Simulation summary

formula, case, theory, remark, ionisation energy from the bulk band edge (mean of both faces) [eV]
unsupported (001) nanosheet comprising 8 cationic layers of antipolar Pbca-ZrO₂, "indexed with a = 10.1 Å, b = 5.3 Å, c = 5.1 Å, no adsorbates", r2SCAN+rVV10, the same calculation in HSE06 missed its lab check; the k-mesh can miss a band edge, 7.21